First-principles data

| Compound | Symmetry | Theory | Shear modulus (Hill average) [GPa] | Young's modulus (Hill average) [GPa] | Highest zone-centre vibration of the computed cell [cm⁻¹] | Energy of mixing from LiAg4Zn4 and LiCu4Zn4 in the I4/mmm structure [meV/atom] | Poisson's ratio (Hill average) | Longitudinal speed of sound in a polycrystal [km/s] |
|---|---|---|---|---|---|---|---|---|
| LiCu2Ag2Zn4 | Immm | SevenNet-0 (machine-learned potential) | 13.51 | 38.37 | 334.8 | 21.69 | 0.420 | 3.571 |